Computed values

formula	case	theory	remark	result
bond scission of adsorbed HCOO that gives HCO* and O* on ruthenium (10-15)	-	harmonic transition-state theory on optB88-vdW//rev-vdW-DF2	the same calculation in rev-vdW-DF2 missed its lab check on barriers; a much lower path may exist	log10(k_1/s⁻¹), forward step, T = 200 °C -0.1; log10(k_1/s⁻¹), forward step, T = 300 °C 2.0; log10(k_1/s⁻¹), forward step, T = 400 °C 3.6; log10 of the reverse rate constant in s⁻¹ at 300 °C, per site at unit coverages 1.3
TiO2 (anatase, 8 f.u.) with 2 of the Ti sites occupied by Nd and 1 of the O sites vacant	lowest-energy config. found, stress σ = 0, s.g. P1	r2SCAN+rVV10	not checked against measurements; the anatase cell is probably only metastable; the anatase cell is partly reconstructed	average distance from Ti to its bonded neighbors 1.881 Å; ECoN(Ti) 4.7; average distance from Nd to its bonded neighbors 2.390 Å; ECoN(Nd) 6.3